Calculated properties

According to r2SCAN+rVV10, non-crystalline Ge27S28Sb20Se25 (remark: a learned potential made the glass) has a density of 4.377 g/cm³, a Young's modulus of 24.5 GPa, a mean coordination of 2.76, a mean bond length of 2.465 Å and a formation energy of -0.162 eV/atom.
According to DFT-r2SCAN, non-crystalline Ge18Sb6Se76 (remark: a learned potential made the glass) has a static dielectric constant of 10.9.
According to r2SCAN+rVV10, non-crystalline SnO2-In2O3-SiO2 (35.5 mol% SiO2 and 18.3 mol% In2O3, balance SnO2) (remark: a learned potential made the glass) has a density of 5.354 g/cm³, a Young's modulus of 97.1 GPa, a mean coordination of the cations of 5.21, a mean bond length of 1.996 Å and a formation energy of -2.10 eV/atom.
At the DFT-r2SCAN level, a-B7Co49Fe24Ta20 (remark: a learned potential made the glass) shows a density of 10.86 g/cm³, a mean coordination of 12.4, a mean bond length of 2.582 Å and a formation energy of 0.0413 eV/atom.
According to r2SCAN with HSE06's shift, non-crystalline Ge20S5Sb15Se60 (remark: a learned potential made the glass; this method failed a lab check: Tauc gap, between like materials) has a calculated Tauc gap of 1.61 eV.
At the r2SCAN with HSE06's shift level, amorphous Hf59Al35Si6 oxide (remark: a learned potential made the glass) shows a calculated Tauc gap of 5.79 eV and a refractive index at 633 nm of 1.939.
According to DFT-r2SCAN, a-Co60Hf19Nb16Si5 (remark: a learned potential made the glass) has a density of 10.29 g/cm³, a mean coordination of 12.2, a mean bond length of 2.698 Å and a formation energy of -0.0915 eV/atom.
At the a learned potential level, non-crystalline Al2O3-SiO2-Ta2O5 (38.5 mol% Al2O3 and 15.4 mol% Ta2O5, balance SiO2) shows a density of 3.703 g/cm³, a number density of 72.46 atoms/nm³ and a mean coordination of the cations of 4.403.
According to r2SCAN+rVV10, non-crystalline Si0.55C0.21H0.13N0.11 (2.528 g/cc) (remark: a learned potential made the glass) has a Young's modulus of 167 GPa, a mean bond length of 2.010 Å, a formation energy of -0.0224 eV/atom and a pressure of -0.85 GPa.
According to r2SCAN+rVV10, non-crystalline Ge46S40Te14 (remark: a learned potential made the glass) has a density of 4.094 g/cm³, a Young's modulus of 29.9 GPa, a mean coordination of 2.89, a mean bond length of 2.440 Å and a formation energy of -0.123 eV/atom.
At the r2SCAN+rVV10 level, non-crystalline Si0.56Ba0.31Ca0.13OxNy (N/(N+O) = 0.14) (remark: a learned potential made the glass) shows a density of 3.786 g/cm³, a Young's modulus of 65.3 GPa, a mean coordination of the cations of 5.33, a mean bond length of 2.263 Å and a formation energy of -2.90 eV/atom.
At the r2SCAN+rVV10 level, non-crystalline SiO2-MgO-Al2O3-ZrO2 (24 mol% MgO, 16.4 mol% ZrO2 and 9.3 mol% Al2O3, balance SiO2) (remark: a learned potential made the glass) shows a density of 3.085 g/cm³, a Young's modulus of 90.4 GPa, a mean coordination of the cations of 4.56, a mean bond length of 1.845 Å and a formation energy of -3.10 eV/atom.
At the DFT-r2SCAN level, amorphous Si59B23Ti18 oxide (remark: a learned potential made the glass) shows a static dielectric constant of 4.47.
According to r2SCAN+rVV10, amorphous Sn62Zn26In12 oxide (remark: a learned potential made the glass) has a density of 6.450 g/cm³, a Young's modulus of 123 GPa, a mean coordination of the cations of 5.45, a mean bond length of 2.059 Å and a formation energy of -1.72 eV/atom.
At the DFT-r2SCAN level, non-crystalline In0.66Zn0.34O1.33 (remark: a learned potential made the glass) shows a static dielectric constant of 15.5.
At the r2SCAN+rVV10 level, non-crystalline Si0.73B0.27OxNy (N/(N+O) = 0.42) (remark: a learned potential made the glass) shows a density of 2.475 g/cm³, a Young's modulus of 117 GPa, a mean coordination of the cations of 3.68, a mean bond length of 1.626 Å and a formation energy of -1.97 eV/atom.